compound & space group & system & experiment & method & result \\
\hline
SSe & #5 & electrons & - & r2SCAN + spin-orbit coupling & thermoelectric power at 900 K and a carrier density of 1e+18 cm⁻³ -758 μV/K; thermoelectric power at 900 K and a carrier density of 1e+19 cm⁻³ -560 μV/K; thermoelectric power at 900 K and a carrier density of 1e+20 cm⁻³ -364 μV/K; thermoelectric power at 900 K and a carrier density of 1e+21 cm⁻³ -180 μV/K \\
GeIr$_{2}$LaSi & #107 & - & - & PBEsol + spin-orbit coupling & TCR at room temperature 0.37 % per K; ρ(77 K) 3.6 μΩ·cm; electrical resistivity ρ at room temperature of a 8 nm wire oriented along the most favourable of the three axes 20 μΩ·cm; current-weighted electron mean free path at room temperature 9.2 nm; Drude momentum relaxation time at room temperature 15 fs; electronic contribution to the thermal conductivity at room temperature (Wiedemann–Franz law) 33 W m⁻¹ K⁻¹ \\
Ge$_{2}$O$_{9}$Sr$_{3}$Ti & #164 & absolute temperature 300 K & - & r2SCAN & median mean free path of heat-carrying phonons 12 nm; thermal-conductivity-weighted median phonon group velocity 3.8 km s⁻¹; median lifetime of heat-carrying phonons 4.2 ps \\
CaAu5 & F-43m & - & superconducting temperature 0.38 K (AuBe5 type) & PBEsol + spin-orbit coupling & EPC constant λ 0.41; proportion of the total e-ph coupling strength λ carried by the three lowest-lying branches 35 %; critical temperature for superconductivity 0.12 K; anisotropic superconducting transition temperature 0.12 K; McMillan T$_{c}$ 0.14 K; superconducting transition temperature from the Allen–Dynes formula 0.14 K \\
ZrIr3B4 & P63/m & - & - & r2SCAN & axial strain ε$_{a}$ (%) at a volume strain of 1% 0.38; Δc/c (%) per 1% ΔV/V 0.23 \\
Mg$_{4}$RbSb$_{3}$ & #123 & absolute temperature 300 K & - & r2SCAN+rVV10 & lattice contribution to the thermal conductivity along a within one grain of size 100 nm 2.0 W m⁻¹ K⁻¹; intragranular κ$_{lat}$ along the b axis (grain size 100 nm) 2.0 W m⁻¹ K⁻¹; lattice thermal conductivity κ$_{L}$ of an individual 100 nm crystallite along the c axis 0.39 W m⁻¹ K⁻¹ \\
α-hexacelsian (Al$_{2}$BaO$_{8}$Si$_{2}$) & - & - & Al2BaO8Si2 (phase not stated): static permittivity 6.36 (ceramic, microwave frequency) & r2SCAN & static ε$_{r}$ 7.3 \\
Ga$_{2}$S$_{3}$SeZn & #1 & absolute temperature 300 K & - & r2SCAN & κ$_{ph}$ ∥ a 11 W m⁻¹ K⁻¹; LTC along the b-axis 11 W m⁻¹ K⁻¹; LTC along the c-axis 13 W m⁻¹ K⁻¹ \\